Calculated properties

r2SCAN meta-GGA gives RbSrCO3F (P-6m2) (+1% biaxial strain in the (10-10) plane) a static dielectric constant ε0 of 7.

r2SCAN meta-GGA gives tetragonal Zr2HfSiO8 (I-42m) (at 15 GPa) a static dielectric constant ε0 of 19.

DFT (PBEsol) gives triclinic ordered Y2Se0.5S2.5 (P-1) a static dielectric constant ε0 of 17.

DFT (PBEsol) gives rhombohedral SrBaS2O8 (R-3) (keeping the BaSrSe2O8 lattice) a static dielectric constant ε0 of 14.

r2SCAN meta-GGA predicts that NaAgF6 (R-3) has a static dielectric constant ε0 of 4.

DFT (PBEsol) gives monoclinic SnNa2K2O4 (C2/m) (remark: doubtful) a static dielectric constant ε0 of 9.

r2SCAN meta-GGA gives rhombohedral Sn2RbCsO3 (R-3m) (at 1.5 GPa) (remark: doubtful) a static dielectric constant ε0 of 9.

r2SCAN meta-GGA gives monoclinic Zn2CdMgBa2Se6 (C2/m) (biaxial ε∥ = +1.6%, (010) plane) a static dielectric constant ε0 of 16.